First-principles data

Q: What does GGA-PBEsol give for MnVRh2 (space group P4/mmm) (4 + 4 superlattice) (remark: doubtful)?
A: The net moment is 0.75 μB per atom.

Q: What does GGA-PBEsol give for GaNb3PtTa3 (space group #146) (1/1 superlattice)?
A: The energy of formation is -0.30 eV per atom.

Q: What does rev-vdW-DF2 give for a freestanding sheet of CaClSTl (two monolayers in the same orientation, thallium above calcium) (remark: doubtful)?
A: The electron affinity is 6.21 eV.

Task: estimate the r²SCAN+rVV10 result for CoFeHf2Ni2Zr2 (space group #38) (2/2 superlattice).
Answer: energy of formation -0.26 eV per atom

Q: What does LDA give for Co2InS2 (space group #139)?
A: The net moment is 0.27 μB per atom.

Q: What does rMGGAC give for rock-salt MnO (space group Fm-3m) (remark: not the ground state)?
A: The density of states within about 0.4 eV of the Fermi level is 0.170 states/eV per atom, the spin polarisation near the Fermi level is 86.10 % and the largest spin moment on one atom is 4.562 μB.
As measured, it has an ordered moment of 4.892 μB (for Mn, bulk).

Task: estimate the GGA-PBEsol result for Fe2Co4AlGa (space group P4/nmm) (2 + 2 superlattice).
Answer: energy of formation -0.30 eV per atom

Q: What does SevenNet-0 (machine-learned potential) give for IrPtW2 (space group #25) (3/3 superlattice)?
A: The volume is 15.5 Å³ per atom.

Q: What does GGA-PBEsol give for Co2FeMnSi2 (space group #26) (1/1 superlattice)?
A: The net moment is 0.90 μB per atom.

Task: estimate the PET-OMat-S (machine-learned potential) result for LaN2W (space group #123).
Answer: bulk modulus 169 GPa

Task: estimate the TPSS result for AgAsCuO2PTh2 (space group #25) (1/1 superlattice).
Answer: reflectance at 589 nm 45.69 %, refractive index at 589 nm 4.426, extinction coefficient at 589 nm 1.777, refractive index at 193 nm 2.140 and extinction coefficient at 193 nm 1.752

Task: estimate the HSE result for As2In2SSeZn2 (space group #6) (2/2 superlattice).
Answer: volume 25.3 Å³ per atom